DFT results

According to r2SCAN meta-GGA, Rb3TcH8 (I-42m) has a bulk over shear modulus of 2.09, a longitudinal sound speed of 3.43 km/s, a transverse sound speed of 1.86 km/s, a mean sound speed of 2.07 km/s, a Debye temperature of 251 K and a minimum lattice thermal conductivity of 0.66 W/(m K).
At the r2SCAN meta-GGA level, CaSc2Zr3N6 (C2/m) shows a field gradient Vzz (Ca) of -0.81 ×10²¹ V/m², a field gradient's asymmetry (Ca) of 0.78, a quadrupole coupling size (Ca) of 0.803 MHz, a highest NQR line (Ca) of 0.161 MHz, a field gradient Vzz (Sc) of -0.22 ×10²¹ V/m² and a field gradient's asymmetry (Sc) of 0.96.
According to r2SCAN meta-GGA, MnPd8Au2 (C2/m) has a nearest neighbours (Pd–Pd) of 2.73 Å, a nearest neighbours (Mn–Pd) of 2.74 Å and a nearest neighbours (Pd–Au) of 2.79 Å.
According to r²SCAN shifted to the HSE06 gap, BaSrSn (Pnma) has a refractive index at long wavelengths of 4.05, an electronic permittivity of 16.4, a refractive index at 589 nm of 3.28, a birefringence at long wavelengths of 0.157, a birefringence at 589 nm of 0.248 and an onset of direct absorption at 1 per μm of 0.58 eV.
At the r2SCAN meta-GGA level, Sc2W3Si4 (Pnma) shows a volume of 15.5 Å³ per atom.
At the r2SCAN meta-GGA level, BaMg3Al (P21/m) shows an elastic constant (C46) of -2.0 GPa.
According to r²SCAN+rVV10, K2USb2Se6 (C2/m) has a distance to the next valence band of its spin of 0.11 eV.
At the r²SCAN+U+rVV10 level, MgCr2F12 (P-1) shows a bulk over shear modulus of 1.35, a longitudinal sound speed of 3.95 km/s, a transverse sound speed of 2.41 km/s, a mean sound speed of 2.66 km/s, a Debye temperature of 349 K and a minimum lattice thermal conductivity of 0.94 W/(m K).
At the r2SCAN meta-GGA level, Sc3Ag4Al4 (Immm) shows a resistivity times mean free path along worst axis of 36.6 ×10⁻¹⁶ Ω m².
According to r2SCAN meta-GGA, NbWIrPt (Pmmm) has a states at the Fermi level of 0.44 per eV per atom.
According to r2SCAN meta-GGA, ScIrPdGa (I-4m2) has a states at Fermi level with spin-orbit coupling of 0.26 per eV per atom.
At the r2SCAN meta-GGA level, Ra3Ni2H12 (P-3m1) shows a volume of 13.5 Å³ per atom.